r²SCAN run on GeNa2O6Po (space group P-31c) finished: electron density of states mass = 0.53 m_e, effective density of conduction states at 300 K = 9.8e+18 per cm³, distance to the next conduction band = 0.33 eV, hole mass = 17 m_e, hole density of states mass = 31 m_e, effective density of valence states at 300 K = 4.3e+21 per cm³
r2SCAN+U run on As2CaMnO7 (space group P21/c) finished: electron density of states mass = 0.47 m_e, effective density of conduction states at 300 K = 8.2e+18 per cm³, distance to the next conduction band of its spin = 0.78 eV, hole density of states mass = 23 m_e, effective density of valence states at 300 K = 2.8e+21 per cm³, distance to the next valence band of its spin = 0.00 eV
r2SCAN+rVV10 run on PuCl2F2 (space group Cmmm) finished: electron density of states mass = 18 m_e, effective density of conduction states at 300 K = 1.9e+21 per cm³, distance to the next conduction band of its spin = 0.00 eV, distance to the conduction bottom of the other spin = 1.16 eV, hole mass = 14 m_e, hole density of states mass = 8.2 m_e
r2SCAN+U run on MnO24P6W3 (space group R3) finished: electron density of states mass = 4.6 m_e, effective density of conduction states at 300 K = 2.5e+20 per cm³, distance to the next conduction band of its spin = 0.00 eV, distance to the conduction bottom of the other spin = 0.33 eV, hole mass = 9.1 m_e, hole density of states mass = 13 m_e